Computed values

When an O atom (bonded to 1 Ga and 2 Zn; 3.30 Å from the defect) at an O vacancy (charge 0; the missing O was bonded to 1 In and 3 Zn; nearest metals In at 1.4 Å, Zn at 1.7 Å, Zn at 2.1 Å, Zn at 2.4 Å and Ga at 3.7 Å) in amorphous InGaZnO4 (cooled at 270 K/ps) is calculated with DFT (r2SCAN) (remark: not checked against measurements; a learned potential made the glass; with the core hole its sign may differ), the ΔEB(O 1s, initial state) with respect to the pristine-film O average is -0.02 eV and the O 1s binding energy shift without final-state effects, relative to the same atom in the absence of the defect is 0.12 eV.